First-principles data

Formula; Space group; Case; Method; Substitution energy [eV]
Y4ScAs5; I4/m; Ti substituting for Sc, 1 in 4; PET-OMAD-S (machine-learned potential); 1.42